According to RPBE on rescaled r²SCAN geometries, the bound B–vacancy pair, with the vacancy on the Si site, in zirconium disilicide (No. 63) (the lowest of the inequivalent Si sites) (remark: not checked against measurements) has a log10 of the vacancy concentration per host atom required to trap 50% of the B at 100 °C of -39.6, a log10 of the vacancy concentration per host atom required to trap 50% of the B at 400 °C of -22.2 and a log10 of the vacancy concentration per host atom required to trap 50% of the B at 800 °C of -14.1.